formula & system & theory & remark & d$_{min}$(Ge–In), q = 0 [angstrom] & Δr(Ge) from the lattice site, q = 0 [angstrom] \\
\hline
γ-indium monoselenide & point defect Ge$_{\mathrm{Se}}$, at the 3a Wyckoff position with 3 In nearest neighbours, average distance 2.65 Å & r2SCAN+rVV10 & this charge state isn't settled & 2.57 & 0.11 \\